Calculated properties

EAM (force field) run on tetragonal Co₂FeNi (100) (space group I4̄m2, #119), t_film = 3.5 Å finished: surface energy σ = 1.95 J m-2
PBEsol run on orthorhombic Ge₂LaTi (001) (space group Cmcm, #63), t_film = 6.2 Å finished: surface energy σ = 1.45 J m-2
PET-OMat-S (machine-learned potential) run on orthorhombic B₂HfTi (100) (space group Pmn2₁, #31), t_film = 7.8 Å finished: surface energy σ = 2.81 J m-2
SevenNet-0 (machine-learned potential) run on tetragonal Nb₂O₆PbSr (100) (space group I4̄2m, #121), t_film = 11.5 Å finished: surface energy σ = 0.67 J m-2
PET-MAD-S 1.6 (machine-learned potential) run on trigonal HgMgS₃Zn (112̄0) (space group P3m1, #156), t_film = 4.0 Å finished: surface energy σ = 0.29 J m-2
PBEsol run on rocksalt CNb (001) (space group Fm3̄m, #225), t_film = 6.7 Å finished: surface energy σ = 1.72 J m-2; vs measured: CNb (Fm-3m): mean surface energy 2.35 J/m²
WC run on rock-salt BaSe (space group Fm-3m), (001) surface, 13.1 Å film (remark: doubtful: it includes the strain energy of another functional's geometry) finished: surface energy σ = 0.32 J m-2
r²SCAN run on orthorhombic AlN₂Sc (010) (space group Pna2₁, #33), t_film = 10.3 Å finished: surface energy σ = 1.90 J m-2
vdW-DF-cx run on rhombohedral RhTi (112̄0) (space group R3̄m, #166), t_film = 7.3 Å (remark: doubtful: it includes the strain energy of another functional's geometry) finished: surface energy σ = 2.24 J m-2
MACE-MPA-0 (machine-learned potential) run on tetragonal AlAuGa (110) (space group P4mm, #99), t_film = 12.9 Å finished: surface energy σ = 0.58 J m-2
PW91 run on tetragonal Hf₂N₅Ti₂Zr (110) (space group I4/mmm, #139), t_film = 6.6 Å (remark: doubtful: it includes the strain energy of another functional's geometry) finished: surface energy σ = 1.37 J m-2
PBEsol run on L11 CuNi (101̄0), t_film = 3.6 Å finished: surface energy σ = 2.33 J m-2
PET-MAD-S 1.6+D3(BJ) (machine-learned potential) run on trigonal Al₂GaInO₆ (101̄0) (space group P3̄m1, #164), t_film = 5.5 Å finished: surface energy σ = 1.29 J m-2
PBEsol run on trigonal AlInN₂ (112̄0) (space group P3m1, #156), t_film = 6.6 Å finished: surface energy σ = 1.52 J m-2
PBEsol run on zinc-blende ZnS (space group F-43m), (110) surface, 3.8 Å film finished: surface energy σ = 0.44 J m-2
SevenNet-0 (machine-learned potential) run on tetragonal rutile O₂V (100), t_film = 11.5 Å finished: surface energy σ = 0.64 J m-2